formula & space group & system & functional & remark & result \\
\hline
Ni5GaP & P4/mmm & - & r2SCAN & - & lattice constant a 3.576 Å; lattice constant c 6.160 Å; density 8.310 g/cm^3; mean nearest-neighbour distance 2.301 Å; min. Ni–1NN distance 2.213 Å; maximum first-shell Ni–neighbour separation r$_{max}$ 2.529 Å \\
O3-type sodium cobalt oxide & - & [1$\bar{1}$00] axis strained uniaxially by -1% & GLLB-SC & - & calculated energy band gap 2.46 eV \\
FePdNi & Imm2 & - & r2SCAN & - & magnetization M 1.35 Bohr magnetons per atom \\
MgTaVO$_6$ & Cm & - & PBEsol & - & E$_{form}$ -2.68 eV/atom \\
Fe$_3$Se$_2$ & Cmcm & - & PBEsol & - & E$_{form}$ -0.02 eV/atom \\
PdCu$_5$Sn$_2$ & Pmm2 & - & HSE06 & - & calculated energy band gap 0.00 eV \\
C$_5$H$_5$NO$_3$ & Pnma & pressure: 2 GPa & rVV10 & without LO-TO splitting & highest phonon wavenumber at q = 0 (without LO–TO splitting) 3145 1/cm \\
LiCd$_2$GaS$_4$ & I$\bar{4}$ & (001) biaxial strain, ε = +1.5% & HSEsol & - & calculated lowest direct bandgap 2.778 eV \\
Ti5Pt4Au & P4/mmm & - & PBEsol & - & atomic volume 15.2 Å3/atom \\
PdInSb$_4$ & P4/mmm & lattice parameters set to PdAgSb$_4$ values & vdW-DF2 & - & density of states within about 0.2 eV of the Fermi energy 0.511 states/eV per atom \\
Ta$_4$W$_5$ & C2/m & lattice parameters set to V$_4$W$_5$ values & PBEsol & - & calculated energy band gap 0.00 eV \\
Ti$_4$IrRh$_3$As$_4$ & P$\bar{4}$3m & - & PET-OMAD-S+D3(BJ) (machine-learned potential) & without LO-TO splitting & highest phonon wavenumber at q = 0 (without LO–TO splitting) 310 1/cm \\
ordered AuInS$_{1.5}$Te$_{0.5}$ & C2 & - & PBEsol & doubtful & m$_h$* (harmonic average over directions) 0.920 mₑ \\
Ta4PdCu & P4/mmm & - & vdW-DF3-opt1 & doubtful & density of states within about 0.2 eV of the Fermi energy 0.955 states/eV per atom \\
MnCoGa & I4mm & - & HSE06 & - & density of states within about 0.2 eV of the Fermi energy 0.232 states/eV per atom; spin polarization near E$_F$ -3.21 %; largest atomic spin magnetic moment 3.982 μ_B \\
PbGe$_3$Si$_{14}$C$_2$ & Pm & (100) biaxial strain, ε = -2% & PBEsol & - & atomic volume 18.9 Å3/atom \\
Nb3Se & Pm-3n & - & PET-OMAD-S (machine-learned potential) & - & polycrystalline longitudinal sound velocity 5.473 km/s; shear sound speed (polycrystalline) 3.007 km/s; elastic Debye temperature θ$_D$ 391.1 K \\
C$_{22}$H$_{12}$S$_4$ & P$\bar{1}$ & - & LDA & - & conduction-band effective mass 3.80 mₑ \\
SnSi5N8 & F-43m & - & PBEsol & - & total (electronic + ionic) dielectric constant 13.6 \\
SnSbSe & Pnna & - & rev-vdW-DF2 & - & E$_{form}$ -0.14 eV/atom \\
MnNiSeS$_3$ & Cm & - & rev-vdW-DF2 & - & lattice constant a 11.55 Å; lattice constant b 3.380 Å; lattice constant c 5.908 Å; density 4.741 g/cm^3; mean nearest-neighbour distance 2.301 Å; conventional unit cell angle β 118.7 deg \\
Ru$_3$Pt & Imm2 & - & r2SCAN & - & E$_{form}$ 0.06 eV/atom \\
monoclinic Ga2S3 & Cc & +2.4% biaxial strain in the (001) plane & r2SCAN & - & m$_h$* (harmonic average over directions) 1.317 mₑ; E$_{strain}$ 4.723 meV per atom; mean in-plane stress (negative in compression) 1.507 GPa \\
L12 VPd$_3$ & - & AFM ↑↑↓↓ & N12 & - & calculated energy band gap 0.00 eV \\
InGaAlN$_3$ & Pmm2 & Pmm2 site ordering, fraction of unlike pairs = 60% & GW (G0W0 from r²SCAN) & - & calculated energy band gap 2.22 eV \\
Au$_2$Se & Pn$\bar{3}$m & - & HSE06 & - & bulk modulus B$_0$ 59 GPa \\
GaAl$_2$As$_3$ & P3m1 & lattice parameters set to GaAl$_2$P$_3$ values & PBEsol & - & m$_h$* (harmonic average over directions) 0.217 mₑ \\
ordered FeTe$_{0.5}$Se$_{0.5}$S & Pm & pressure: 12 GPa & PBEsol & - & atomic volume 14.7 Å3/atom \\
Ag$_5$Cu$_3$ & P2/m & (001) biaxial strain, ε = +1.6% & r2SCAN & - & lattice constant a 7.049 Å; lattice constant b 2.870 Å; lattice constant c 7.033 Å; density 9.905 g/cm^3; mean nearest-neighbour distance 2.612 Å; min. Cu–1NN distance 2.468 Å \\
ordered Cs$_{1.5}$Rb$_{0.5}$S & P$\bar{4}$m2 & - & PBEsol & - & elastic Debye temperature θ$_D$ 128.9 K \\
Nb$_3$S$_2$Te$_4$ & P3m1 & - & HSE06 & - & density of states within about 0.2 eV of the Fermi energy 0.683 states/eV per atom \\
Ta$_2$MnS$_2$Se$_4$ & P3m1 & - & PBEsol & - & density of states within about 0.2 eV of the Fermi energy 0.756 states/eV per atom; spin polarization near E$_F$ -16.04 %; largest atomic spin magnetic moment 2.880 μ_B \\